Computed values

| Compound | Space group | Case | Functional | Result |
|---|---|---|---|---|
| Ag1 Te2 Tm1 | P3m1 | carriers: holes | a thermal average over PBEsol's bands (fitted to HSE06's) | conductivity effective mass of holes from the HSE06 band structure 0.458 m_0 |
| Be2 Cr1 Te3 | P42/mmc | - | DFT-r2SCAN | mass per unit volume 4.98 g/cm^3; E_hull (compound itself excluded from the hull) 88 meV atom⁻¹; E_coh per atom 3.35 eV/atom |
| Au1 O1 Y3 | Cmcm | - | DFT-r2SCAN | atomic volume 21.2 A^3/atom |
| Al2 Hg1 P4 Sn1 | I-4 | start: r²SCAN | G₀W₀@r²SCAN | smallest vertical quasi-particle gap at the G₀W₀ level with an r²SCAN reference 2.01 eV; offset of the smallest direct gap above the band gap in G0W0 starting from r2SCAN 0.00 eV |
| Cl8 S3 Se1 Sn2 Zn4 | P2/c | - | DFT-r2SCAN | bulk modulus K 16 GPa |
| Nb2 Ni1 O6 | Pbcn | - | r²SCAN+U | frequency of the softest optical mode at the Brillouin-zone center 77 1/cm |
| B1 Si3 Ti5 | P63/mcm | - | DFT-r2SCAN | atomic volume 13.9 A^3/atom |
| Al2 Ca3 Si2 Te2 | R-3m | - | DFT-HSE06 | atomic volume 25.8 A^3/atom |
| Mg6 N4 O5 Ti2 V1 | P2/c | - | DFT-r2SCAN | ΔE_f -2.36 eV/atom |
| Nb6 Sb1 Si1 | F4132 | - | DFT-r2SCAN | ΔE_f -0.39 eV/atom |
| As2 Fe2 Mg1 | P-4m2 | (001) facet | DFT-r2SCAN | surface energy per unit area 0.48 J/m² |
| Pa1 Ru2 Y2 | Immm | - | anisotropic Eliashberg theory in r²SCAN | anisotropic Eliashberg T_c (r2SCAN) 6.4 K |